Formula	System	Functional	Remark	Result
clean Cu$_2$O(111)	ordered monolayer of the phosphonic acid C2H7O3P (R-PO(OH)2 → RPO3H* + H*, R = ethyl, H* on a surface anion), areal density 3.23 nm⁻², 1-molecule supercell	r²SCAN+rVV10 on rev-vdW-DF2 geometries	this kind of calculation missed its lab check; such changes were mostly too negative; a non-stoichiometric surface may be more stable; includes a rearrangement of the surface	change in work function after coating, taken as the vacuum-level step with band bending neglected -1.01 eV
SiI2 adsorbed on Si-terminated Mo3Si(110)	-	detailed balance with unit sticking on rev-vdW-DF2	this method missed its lab check on binding energies; some starts fell apart, so it may be short-lived	log10 of the thermal desorption rate constant k$_{des}$ in s⁻¹ at 200 °C -13.6; log10 of the thermal desorption rate constant k$_{des}$ in s⁻¹ at 300 °C -8.3; log10 of the thermal desorption rate constant k$_{des}$ in s⁻¹ at 400 °C -4.6